crystal & space group & system & method & result \\
\hline
Ba₂ThZrO₆ & P2₁/c & missing O atom & r2SCAN, against HSE06's band edges & thermal ionisation energy of the V_O donor to the conduction band 1.04 eV; trap depth of the deepest defect level, relative to the nearest band edge 2.13 eV \\
HfSnO₄ & Cmmm & missing O atom & r2SCAN, against HSE06's band edges & thermal ionisation energy of the V_O donor to the conduction band 1.60 eV; trap depth of the deepest defect level, relative to the nearest band edge 1.60 eV; acceptor level position above E_v 4.09 eV \\
ordered Hf₀.₅Zr₀.₅O₂ & P4̄m2 & missing O atom & r2SCAN, against HSE06's band edges & thermal ionisation energy of the V_O donor to the conduction band 1.31 eV \\